Simulation summary

Compound, Symmetry, Theory, Remark, Result
Tl8B2Se6BrCl, Amm2, r²SCAN, -, E_f -0.54 eV per atom
Rb6HgS4, P63mc, r2SCAN+rVV10, -, calculated direct band gap 1.89 eV
Bi4Ti3O12 (BIT), #9, r²SCAN, -, total magnetic moment per atom 0.00 μ_B/atom
Be4SbI5, #25, "r2SCAN+rVV10 with independent particles and HSE06's gap, where absorption reaches 1 per μm", 1.41 eV above the gap, optical absorption edge taken at α = 1 μm⁻¹ 3.71 eV
Li2ZnMo2N4, R-3m, PBEsol, -, total magnetic moment per atom 0.00 μ_B/atom
ZrBrCl2, Cmcm, r²SCAN, -, smallest eigenvalue of the plasma frequency tensor 0.16 eV; flat-surface solar absorptance 71 %; plasmonic figure of merit −ε′/ε″ at 633 nm 0.00; reflectance at 633 nm 34 %; light transmittance τv of a layer of thickness 10 nm under daylight illumination 98 %
In6Te5Se4, P31m, PBE, -, total magnetic moment per atom 0.00 μ_B/atom
Au2TlSb, #187, anisotropic Eliashberg theory in PBEsol, -, Tc obtained by solving the anisotropic Eliashberg equations 0.7 K
Li2GeWO6, #5, r²SCAN, -, E_f -2.10 eV per atom
ScVC2, #166, r²SCAN, -, total magnetic moment per atom 0.00 μ_B/atom
trigonal iridium ditelluride, -, PBE, -, "lowest intraband plasma frequency over all polarization directions 3.63 eV; maximum directional plasma frequency ωp,max 5.14 eV; rms Fermi velocity 5.73 10⁵ m/s; ρ0λ 13.8 10⁻¹⁶ Ω m²; ρλ along the best axis 11.5 10⁻¹⁶ Ω m²; resistivity–mean free path product along the least favorable axis 22.4 10⁻¹⁶ Ω m²"
CaPtGe, #198, r²SCAN, -, total magnetic moment per atom 0.00 μ_B/atom